formula  symmetry  case  method  remark  result
4H-SiC  P6_3mc  carbon-site vacancy neighboring magnesium incorporated on the silicon sublattice, 4H polytype, charge +1, spin 1/2, on the hexagonal site of Si and the quasi-cubic site of C, about C1 symmetry, nucleus: Si with 4 C at 1.86 to 1.89 Å, 1.86 Å from the atom with the most spin  r2SCAN on HSE06 geometries  -  Voronoi atomic spin population ρ -0.001 electrons
wurtzite ZnO  P6_3mc  zinc-site vacancy, charge +1, spin 3/2, about C3v symmetry, nucleus: O with 3 Zn at 1.91 Å, 3.41 Å from the atom with the most spin  DD-PBE0 on HSE06 geometries  -  ¹⁷O Fermi contact term -6.93 MHz; b(¹⁷O) in A∥ = a + 2b -6.27 MHz; ¹⁷O NQCC 0.83 MHz; Voronoi atomic spin population ρ 0.130 electrons
reaction Ni(CH2CHCH2)2* + H* → Ni(CH2CHCH2)* + CH3CHCH2* on the Al/Ni-terminated NiAl(110) surface  -  -  RPBE//rev-vdW-DF2  this method puts whole depositions too far uphill  reaction energy for separately adsorbed reactants and products -1.04 eV
near-interface V_O for SiO2 on the polar c-plane faces of 4H-SiC  -  2.6 Å into the amorphous SiO2 from interface 1, the Si face, (0001), of 4H-SiC against SiO2, at a site bonded to 2 Si  r2SCAN  one site in one model; one charge is only metastable; the carrier is trapped on other atoms nearby; the same calculation in HSE06 missed its lab check  +1/0 trap level above the valence band edge of 4H-SiC -0.12 eV
MgAlSi  Pnma  -  PBEsol  not checked against measurements  EPC constant λ 0.346; electron–phonon transport coupling parameter λtr for current along a 0.334; b-axis transport EPC constant 0.342; transport electron-phonon coupling constant λtr along c 0.344; ω_log 21.3 meV
Hf0.5Zr0.5O2:(Ca,W) in the polar Pca2₁ phase, on 6.25% and 6.25% of cation sites respectively  -  stress-free, one quasi-random Hf14Zr14Ca2W2O64 cell, single domain, axis 1 the long one and 3 along the polarization as counted from fluorite  LDA  not checked against measurements  stiffness matrix element C11 383 GPa; stiffness matrix element C22 383 GPa; stiffness matrix element C33 366 GPa; stiffness matrix element C23 131 GPa; stiffness matrix element C13 125 GPa; stiffness matrix element C12 156 GPa
clean Pt(111) surface  -  reaction Ru(tmm)(CO)3 → C7H5O3Ru* + H* (by C-H scission; Ru(tmm)(CO)3 = tricarbonyl(trimethylenemethane)ruthenium) at a full inhibitor layer of ethanol (bound by EtOH → C2H5O* + ½ H2; 4.2 per nm²), less one molecule per cell,, 1.67 nm² cell  r2SCAN+rVV10  -  C–H distance of the forming or breaking bond in the activated complex 1.53 Å; H–Pt distance of the forming or breaking bond in the activated complex 1.64 Å; C–Pt distance of the forming or breaking bond in the activated complex 2.21 Å
gas-phase reaction Te(NiPr2)2 → Te(NiPr2) + NiPr2  -  -  a collision-limit estimate on CCSD(T)//PBE0-D3(BJ)  not checked against measurements  maximum possible log10 k∞ at 200 °C, k∞ in s⁻¹ 2.2; maximum possible log10 k∞ at 300 °C, k∞ in s⁻¹ 5.5; maximum possible log10 k∞ at 400 °C, k∞ in s⁻¹ 7.7
bare Mo(110) vs. a-HfO2 (6.7 OH/nm²)  -  initial uptake of tetrakis(dimethylamido)hafnium after the inhibitor butylphosphonic acid (100 Pa; a layer with a one-molecule gap in each cell wherever it stays), precursor at 10 Pa  transition-state theory on rev-vdW-DF2//r2SCAN+rVV10 (no better than guessing on published processes)  this method missed its lab check on sticking probabilities; first steps on ideal surfaces, not a film's selectivity; one patch of a glass that a learned potential made; the limits are for a further step that takes 1 s or no time; this approach missed its lab check on selectivity; uptake on HfO2 may be too high; uptake on Mo(110) may be too low  lower bound on the uptake rate on Mo(110) relative to that on HfO2 at 150 °C, as log10 -53.3; lower bound on the uptake rate on Mo(110) relative to that on HfO2 at 250 °C, as log10 -45.0; upper estimate of log10 of the uptake rate on Mo(110) relative to HfO2 at 150 °C -50.4; upper estimate of log10 of the uptake rate on Mo(110) relative to HfO2 at 250 °C -40.7
the gas-phase reaction ZnF2 + H2O → ZnF(OH) + HF  -  -  CCSD(T)//PBE0-D3(BJ)  not checked against measurements; the saddle lies below the separated products; the reactants first form a complex; the barrier from the reactants' complex may be much higher  ΔH^‡ at 298 K for one step, referenced to isolated reactants -21.4 kJ/mol
N_O in a-InGaZnO4  -  at an O site originally bonded to Ga at 1.88 Å, Zn at 2.06 Å, Ga at 2.15 Å, In at 2.18 Å  HSE06 (relaxed in HSE06)  a learned potential made the glass; not checked against measurements, and a related check on crystals missed; one site in one model; may include the glass's own relaxation; includes a lasting rearrangement of the glass  E_CBM - E(+1/0) 1.04 eV; E(+1/-1) - E_VBM 1.38 eV; E(+1/0) - E_VBM 1.38 eV
bare, unpassivated (110) RuAl  -  Cl atom (in AlCl2; bonded to Al) of reacted AlCl3 (split into AlCl2 (on Ru) and Cl (on Al and Ru)), coverage 1.00 per nm²  r2SCAN ΔSCF on r2SCAN+rVV10 geometries  its lab check passed, but had no case like this; other products may be lower  EB(Cl 2p3/2) (EF = 0, calibrated to one experimental line) 198.44 eV
rutile-structured TiO2  -  (001) film strained 50% of the way to the lattice of RhO2, space group P42/mnm  PBEsol  not checked against measurements  E(strained) − E(stress-free) 13.1 meV per formula unit; average in-plane stress (tensile positive) -5.1 GPa; imposed biaxial strain (positive values are tensile) -1.37 %
CuAu-I GaAlAs2  -  tungsten in an interstitial position, an ordered alloy  r2SCAN  -  shortest W–Ga separation, defect charge +3 2.67 Å; shortest W–Ga separation, defect charge +2 2.59 Å; shortest W–Ga separation, defect charge +1 2.55 Å; shortest W–Ga separation, defect charge 0 2.52 Å
H transfer from adsorbed cyclo[CCH2CHCHCHCH2CH2CH] to the Si-terminated IrSi(011) surface (indexed with b < a < c) to form adsorbed cyclo[CCHCH2CH2CHCHCHCH]  -  -  harmonic transition-state theory on r2SCAN+rVV10//rev-vdW-DF2  the same calculation in rev-vdW-DF2 missed its lab check on barriers  log10 of the forward rate constant in s⁻¹ at 200 °C 8.6; log10 of the forward rate constant in s⁻¹ at 300 °C 9.4; log10 of the forward rate constant in s⁻¹ at 400 °C 10.0; log10(k_rev/s⁻¹) at 300 °C, per site at unit coverages 8.2
zinc-blende AlAs  F-43m  B on As's site, charge -2, no free-carrier scattering, 1e20 defects/cm³  HSE06 (partly with r2SCAN force constants) + T-matrix and Boltzmann transport  the same calculation in r2SCAN missed its lab check on dopants that give free carriers; the defect's scattering is probably a little low  suppression of the phonon thermal conductivity at 300 K 49 %; Δ(1/κ) at 300 K 9.5 m K/kW
wz-Ga0.75Sc0.25N with a cation-site Al concentration of 50%  -  stress-free, one quasi-random Al24Sc12Ga12N48 cell  HSE06  this method missed its lab check  theoretical VBM–CBM gap (counting any defect levels) 4.59 eV
Hf(OEt)4 adsorbed on Si(100)-(2×1), with one Cl on each dimer atom  -  coverage 0.42 per nm², intact  r2SCAN+rVV10  at best metastable, as a reacted form is lower in r2SCAN+rVV10  net Bader charge of the adsorbate 0.01 e; vacuum-level change caused by the adsorbate -0.22 eV
gas-phase reaction InF3 + NH3 → InF2(NH2) + HF  -  -  ωB97M-V//PBE0-D3(BJ)  not checked against measurements  reaction enthalpy ΔHr at T = 298 K 25.0 kJ/mol; free energy change ΔG for the reaction at 298 K, 1 bar 23 kJ/mol; free energy change ΔG for the reaction at 500 K, 1 bar 21 kJ/mol; free energy change ΔG for the reaction at 700 K, 1 bar 18 kJ/mol
reaction CHC(CF3)O* + O* → CC(CF3)O* + OH* on the Ru(0001) surface  -  -  rev-vdW-DF2  this method missed its lab check  barrier height from the separately adsorbed reactants 1.58 eV
hydroxylated (101) face of α-cristobalite (SiO2) bearing 4.9 Q³ silanols per nm²  -  etch step (*O)2GeF2 + HCl(g) → (*O)GeClF2 + *OH (HCl breaking the Ge-O back bond; once the site has reacted with 1 HF; Ge in place of the reacting Si atom), 1.63 nm² cell  r2SCAN+rVV10  -  length of the newly formed Ge–Cl bond in the product 2.09 Å; length of the newly formed O–H bond in the product 0.96 Å
β-Ga2O3  C2/m  P on Ga's site, tetrahedral Ga site, charge +2, no free-carrier scattering, 1e20 defects/cm³, averaged over directions  PBEsol (partly with r2SCAN force constants) + T-matrix and Boltzmann transport  the same calculation in r2SCAN missed its lab check on dopants that give free carriers; the defect's scattering is probably a little low  κL (300 K, defect IFC perturbation only) 14.4 W m⁻¹ K⁻¹
initially bare Si0.5Ge0.5(100), with buckled dimers (p(2×2)), after adsorbing 6.5 Br per nm²  -  removal of one surface atom as GeBr(g), 1.23 nm² cell  rev-vdW-DF2//r2SCAN+rVV10  not checked against measurements; an upper bound; one random arrangement of the alloy  ΔE_removal at the most favorable site found, with any ligands drawn from the surface 4.01 eV
Pd5InAs  P4/mmm  r2SCAN structure  LAK + Boltzmann transport with a constant mean free path  the same calculation in r2SCAN missed its lab check; a component's sign depends on the scattering that is assumed  ordinary RH (B ∥ a, B → 0, 295 K) -0.750 ×10⁻¹⁰ m³/C; ordinary weak-field Hall coefficient at 295 K with the field along the c axis (negative for electron-like carriers) 5.40 ×10⁻¹⁰ m³/C; low-field ordinary Hall constant at 295 K, averaged over field directions (positive if hole-like) 1.30 ×10⁻¹⁰ m³/C